formula & system & functional & remark & isotropic ¹¹⁹Sn hyperfine coupling a [MHz] & axial ¹¹⁹Sn hyperfine coupling b (A∥ = a + 2b) [MHz] \\
\hline
rutile tin dioxide & Sn-site Mg, charge -1, spin 1/2, about Cs symmetry, nucleus: Sn with 6 O at 1.99 to 2.17 Å, 2.17 Å from the atom with the most spin & DD-PBE0 on HSE06 geometries & the isotropic part lacks core polarization & 106 & 5.98 \\